DFT results

Task: estimate the optPBE-vdW result for Cl_Se in a sheet of Pd2SSeTe2 (site fraction 1/4) (remark: doubtful).
Answer: work function 6.16 eV

Q: What does DFT-r2SCAN give for the (100) surface of GdAu2Si2 (I4/mmm) (4.2 Å film)?
A: The work function is 4.33 eV.

Q: What does DFT-PBEsol give for the PdTa(110) surface (No. 123) (3.9 Å thick)?
A: The work function is 4.26 eV.

Experiment gives Ir (fcc, Fm-3m) a work function of 5.27 eV.
Task: estimate the vdW-DF-C09 result for a (10-11) slab of Ir (iridium) (No. 166) (11.7 Å thick).
Answer: work function 5.53 eV